Computed values

1. 3C-silicon carbide in No. 216, Ag incorporated on the Si sublattice, net spin moment: 3 μB for charge 0, 2 μB for charge -1: r2SCAN (remark: the spin is unsure; the carrier changes its orbital on the way; from an extrapolated curve; such barriers missed their lab check, and real ones can be far lower) classical e⁻ capture barrier (CCD curve crossing, q_initial = 0) 0.05 eV, hole capture barrier Eb (classical, CCD, initial charge state q = -1) 1.33 eV
2. alpha-aluminium oxide, C incorporated on the O sublattice complexed with an O vacancy, spin magnetic moments of 1 and 0 μB in charge states -1 and -2, respectively, metastable in charge state -1: HISS (remark: such barriers missed their lab check, and real ones can be far lower) classical e⁻ capture barrier (CCD curve crossing, q_initial = -1) 0.96 eV, Eb (Marcus), electron capture, q = -1 1.01 eV
3. m-hafnium dioxide, In incorporated on the Hf sublattice complexed with a H interstitial, spin magnetic moments of 1 and 0 μB in charge states -1 and -2, respectively, metastable in charge state -1: DD-r²SCAN (remark: one charge is never the lowest (negative U); the pair isn't bound at some charges; the host also self-traps holes; such barriers missed their lab check, and real ones can be far lower) hole capture barrier Eb (classical, CCD, initial charge state q = -2) 0.77 eV, Eb (Marcus), hole capture, q = -2 0.24 eV
4. monoclinic gallia, Sr incorporated on the Ga sublattice, Ga site with 6 O ligands, mean bond length 2.00 Å, net spin moment 1 μB when the charge is +2 and 2 μB when it is +1: HSE06 (remark: the same atoms are lower as another defect; the spin is unsure; may be a broken-symmetry spin state; the carrier changes its orbital on the way; the host also self-traps holes; such barriers missed their lab check, and real ones can be far lower) hole capture barrier Eb (classical, CCD, initial charge state q = +1) 0.13 eV